DFT results

Compound, Symmetry, Case, Functional, Remark, Result
CdMg2Se3, Cc, -, MS0, doubtful: it includes the strain energy of another functional's geometry, ΔEf -1.1 eV per atom
spinel SnGe2N4, -, -, vdW-DF-cx, -, theoretical largest energy gap near the Fermi level 1.512 eV; theoretical energy separation between the highest filled and lowest empty states 1.512 eV
ZnCd2S2Te(11-20) slab, P3m1, 8.3 Å film, LDA, -, electron affinity (EA) 4.1 eV
CuBSe2, Pna21, "point defect Cl_Se (site 1 of 2), 1 in 16", PBEsol, "doubtful: the moment doesn't fit the electron count, so bands are partly filled on this k-mesh", net spin magnetic moment per cell 0.825 Bohr magnetons; maximum atom-resolved spin moment 0.103 Bohr magnetons